Computed values

hexagonal ordered W₀.₅Mo₀.₅PCl (space group P6̄m2) by SevenNet-l3i5 (machine-learned potential) (remark: doubtful: it includes the strain energy of another functional's geometry) => energy of formation -0.3 eV/atom
tetragonal TiMnIn₂Te₄ (space group I4̄2m) by PET-OMat-S (machine-learned potential) => volume 32 Å³/atom
monoclinic Ni₃PtGe₂Si₂ (space group Pm) by GGA-PBE => shortest distance from Pt to its first shell of neighbours 2.373 Å, longest distance from Pt to its first shell of neighbours 2.919 Å
ilmenite zinc metastannate by r²SCAN => energy of formation -1.7 eV/atom
MoSnTe₄, sheet by GGA-PBE => mean distance to the nearest neighbour 2.825 Å, height between the outermost atoms 4.619 Å, lattice constant a 3.632 Å, lattice constant b 6.371 Å, mean distance from the Sn site to its 8 nearest neighbours 3.069 Å
orthorhombic MnPtCoFe (space group Pmmm) by SevenNet-0 (machine-learned potential) (remark: not the ground state) => shear modulus (Hill average) 63.70 GPa, Young's modulus (Hill average) 173.1 GPa, Poisson's ratio (Hill average) 0.359, longitudinal speed of sound in a polycrystal 4.873 km/s, transverse speed of sound in a polycrystal 2.287 km/s, elastic Debye temperature 330.8 K
orthorhombic ordered In₀.₂₅Ga₀.₇₅Sb (space group Amm2), at 1 GPa by GGA-PBE => volume 31 Å³/atom
TaSi4C5 (space group P3m1) by PET-OMat-S (machine-learned potential) => bulk modulus 198 GPa